Q: What does HSE06 give for substitutional F on the O site in amorphous Ga-Zn-O (Ga:Zn = 1:5) (at an O site originally bonded to Ga at 1.80 Å, Ga at 1.82 Å, Zn at 1.96 Å, Fermi level at the conduction band minimum, against ½F2 and ½O2) (remark: a learned potential made the glass; not checked against measurements; one site in one model; a lower form of another sort isn't counted)?
A: The formation energy in charge state +1 is 0.29 eV.

Task: estimate the PBE0-D3(BJ)//ωB97X-D3(BJ) result for the gas-phase dissociation TiMeCl → TiMe + Cl (remark: not checked against measurements).
Answer: bond cleavage energy at 0 K 4.87 eV

Q: What does r²SCAN+rVV10 give for a 4-atom Ag cluster on the bare AlN(10-10) surface (lowest heaped or upright form)?
A: The shortest Ag-Ag internuclear distance in the cluster is 2.57 Å, the distance to the nearest surface N atom is 2.14 Å, the Bader net charge on the supported cluster (positive = electron-deficient) is -0.34 e, the total Hirshfeld spin moment of the cluster is 0.0 μB and the cluster–substrate binding energy excluding the relaxation of the detached cluster (positive = bound) is 4.20 eV.

Task: estimate the scalar-relativistic PBE0 result for a single gas-phase pair of neutral Ne atoms (lowest electronic state found, relative to the separate atoms) (remark: the same calculation in r2SCAN missed its lab check on noble gases' repulsion below 80 eV).
Answer: two-body interaction energy at 2.4 Å separation 0.046 eV and two-body interaction energy at 2.6 Å separation 0.012 eV

Q: What does transition-state theory on r²SCAN+rVV10 give for MoO2Cl2 adsorbed on amorphous HfO2 with 6.7×10¹⁴ OH/cm² (1.19 nm² cell) (remark: not checked against measurements; one patch of a glass that a learned potential made)?
A: The Arrhenius desorption activation energy of the intact molecule at 250 °C is 1.82 eV, the log₁₀ of the Arrhenius prefactor for desorption of the intact molecule, in s⁻¹, at 250 °C is 18.3, the lg(k_des/s⁻¹), molecular desorption, T = 150 °C is -3.4, the lg(k_des/s⁻¹), molecular desorption, T = 250 °C is 0.8, the lg(k_des/s⁻¹), molecular desorption, T = 350 °C is 3.6 and the lg(k_des/s⁻¹), molecular desorption, T = 450 °C is 5.6.

Task: estimate the ωB97M-V//ωB97X-D3(BJ) result for the gas-phase dissociative ionization e⁻ + AlH3(py) → AlH2(py) + H⁺ + 2 e⁻ (py: pyridine) (remark: not checked against measurements).
Answer: thermodynamic threshold (T = 0 K) 16.84 eV

Q: What does transition-state theory on CCSD(T)//PBE0-D3(BJ) give for the gas-phase reaction RhCp(chd) + H2 → RhH(chd) + CpH (chd: 1,3-cyclohexadiene) (remark: not checked against measurements; the saddle lies below the separated products; oxidative addition wasn't searched)?
A: The decadic logarithm of the rate per molecule (s⁻¹) at T = 200 °C with 100 Pa of the co-reactant is -17.5, the decadic logarithm of the rate per molecule (s⁻¹) at T = 300 °C with 100 Pa of the co-reactant is -12.7 and the decadic logarithm of the rate per molecule (s⁻¹) at T = 400 °C with 100 Pa of the co-reactant is -9.8.

Task: estimate the r²SCAN on r²SCAN+rVV10 geometries result for a C atom (in a molecule with no bond to the surface; bonded to O and Mo; one of 6 alike) of intact adsorbed Mo(CO)6 on a-SiO2 with OH coverage of 4.1 nm⁻² (coverage 0.69 per nm²) (remark: one small patch, and a learned potential made the glass; the surface is metastable, as it has a lower form).
Answer: ground-state Bader charge of C 0.93 e, q_Bader(C) with the core hole (hole charge included) 0.39 e, core-hole-induced increase in the adsorbate's Bader electron count (overestimates CT) 0.04 and CLS_max − CLS_min for C 1s over like atoms (initial state) 0.40 eV